Simulation summary

Calculations on Sr2ZnO2I2 (C2/m) with GGA-PBEsol yield a volume per atom of 24 A^3/atom.